GGA-PBE gives a neutral missing germanium atom (site 4 of 5) in ordered Sn₀.₁₂₅Ge₀.₆₂₅Si₀.₂₅ (P3m1, #156) (32-atom host supercell) an avg. 1NN radial relaxation around the defect (+ outward, − inward) of -0.296 Å and a max. displacement of host atoms of 0.357 Å.

r²SCAN predicts that F5 Mg1 V1 (C2/c, #15) has a ΔEf of -3.50 eV/atom.

r²SCAN predicts that a neutral missing gallium atom in corundum-type gallium oxide (supercell size: 40 atoms, chemical potential limit: O-rich) has an E_f of 4.54 eV.

r²SCAN predicts that the (11-20) facet of Al1 As2 Ga2 P1 (P3m1, #156) (8.0 Å thick film) has an ionization energy of 5.51 eV.